HSE06 run on tetragonal Nb₂Mo₃ (space group No. 139) finished: theoretical Eg = 0.00 eV